First-principles data

## 4H-silver(I) iodide
hybrid DFT (HSE06) results
calculated smallest direct gap: 2.57 eV
measured: AgI (wurtzite, P63mc): band gap = 2.8 eV (300 K)

## NaCuSiS3 (P2_1, No. 4)
hybrid DFT (HSE06) results
calculated smallest direct gap: 3.43 eV

## NaLi2YSb2 (P-3m1)
hybrid DFT (HSE06) results
calculated smallest direct gap: 1.30 eV
bandgap calculated with spin–orbit coupling (SOC): 0.20 eV
ρ_calc: 4.51 g/cm³
E_hull (compound itself excluded from the hull): 2 meV per atom

## NaLiGa2Te4 (Amm2)
HSEsol results
calculated smallest direct gap: 0.83 eV
ρ_calc: 4.77 g/cm³
E_hull (compound itself excluded from the hull): 69 meV per atom

## Rb2WAs2 (Ibam)
hybrid DFT (HSE06) results
calculated smallest direct gap: 0.61 eV

## KBa4Bi3O (I4/mcm, No. 140)
hybrid DFT (HSE06) results
calculated smallest direct gap: 1.42 eV
ρ_calc: 5.92 g/cm³
E_hull (compound itself excluded from the hull): -29 meV per atom

## Cs2BeHfO4 (I-4, No. 82)
DFT (r2SCAN) results
calculated smallest direct gap: 4.80 eV

## Li4MnO3 (I-4m2)
DFT (r2SCAN) results
calculated smallest direct gap: 3.11 eV

## CsCaCl3 (cesium calcium chloride) (Cmcm, No. 63)
r2SCAN+rVV10 results
calculated smallest direct gap: 5.70 eV

## Hg2TeO3 (mercury(I) tellurite) (Pma2, No. 28)
hybrid DFT (HSE06) results
calculated smallest direct gap: 3.12 eV

## Li4CaZnFe4O10 (P1, No. 1)
DFT (r2SCAN) results
calculated smallest direct gap: 2.21 eV

## enargite-type copper thiophosphate
hybrid DFT (HSE06) results
calculated smallest direct gap: 2.42 eV

## Be7Se4S3 (P6_3, No. 173)
HSEsol results
calculated smallest direct gap: 4.50 eV
ρ_calc: 3.62 g/cm³
E_hull (compound itself excluded from the hull): 16 meV per atom

## KAgAu2Se2 (P3_121, No. 152)
hybrid DFT (HSE06) results
calculated smallest direct gap: 2.47 eV
ρ_calc: 6.17 g/cm³

## Y2VO4(AsO4) (I-4m2)
hybrid DFT (HSE06) results
calculated smallest direct gap: 5.06 eV

## Cs2PdBr5 (I4/mmm, No. 139)
HSEsol results
calculated smallest direct gap: 1.79 eV
ρ_calc: 4.35 g/cm³
E_hull (compound itself excluded from the hull): 3 meV per atom

## K3BiF6 (R3)
hybrid DFT (HSE06) results
calculated smallest direct gap: 6.31 eV
ρ_calc: 3.58 g/cm³
E_hull (compound itself excluded from the hull): -1 meV per atom

## Rb2PtAl2S5 (Imm2)
hybrid DFT (HSE06) results
calculated smallest direct gap: 3.51 eV

## Tl2PbO2 (Pna21)
hybrid DFT (HSE06) results
calculated smallest direct gap: 1.56 eV

## Pd2I2BrCl (P1)
hybrid DFT (HSE06) results
calculated smallest direct gap: 1.75 eV

## MgNi(OH)6 (R3)
r2SCAN+rVV10 results
calculated smallest direct gap: 2.34 eV

## Na2PdO3 (C2/m, No. 12)
HSE06+D3 results
calculated smallest direct gap: 3.14 eV
ρ_calc: 5.28 g/cm³
E_hull (compound itself excluded from the hull): -136 meV per atom
measured: Na2PdO3 (hexagonal, α-NaFeO2 type, R-3m): density = 4.92 g/cm³ (X-ray density, X-ray diffraction)

## β-selenium(IV) oxide
hybrid DFT (HSE06) results
calculated smallest direct gap: 5.45 eV

## K2Cu2GeS4 (C222, No. 21)
hybrid DFT (HSE06) results
calculated smallest direct gap: 2.45 eV
ρ_calc: 3.17 g/cm³
E_hull (compound itself excluded from the hull): 57 meV per atom

## BaSrHf2O6 (I-42m)
hybrid DFT (HSE06) results
calculated smallest direct gap: 5.52 eV
ρ_calc: 7.97 g/cm³
E_hull (compound itself excluded from the hull): 13 meV per atom

## ThTeI2 (C2/m, No. 12)
hybrid DFT (HSE06) results
calculated smallest direct gap: 1.83 eV

## MgFe2TiO6 (R3, No. 146)
r2SCAN+U results
calculated smallest direct gap: 2.35 eV

## ScNbNi2Sn2 (I-42d)
DFT (PBE) results
calculated smallest direct gap: 0.63 eV

## ordered CsCd0.5Zn0.5As (P-6m2, No. 187)
HSEsol results
calculated smallest direct gap: 0.37 eV
ρ_calc: 5.13 g/cm³

## δ-lithium aluminum oxide
hybrid DFT (HSE06) results
calculated smallest direct gap: 8.37 eV
ρ_calc: 3.54 g/cm³
E_hull (compound itself excluded from the hull): 34 meV per atom
measured: density = 3.51 g/cm³ (δ)

## La4O5Te (I-4)
hybrid DFT (HSE06) results
calculated smallest direct gap: 3.07 eV

## Mg2TeSe (I-42d)
HSE06+D3 results
calculated smallest direct gap: 3.45 eV
ρ_calc: 3.73 g/cm³